DFT results

- tetragonal HfMn2Ga4 in I4/mmm: r2SCAN mean net atomic charge of Hf from Bader analysis 1.42 e, mean net atomic charge of Mn from Bader analysis 0.34 e, mean net atomic charge of Ga from Bader analysis -0.52 e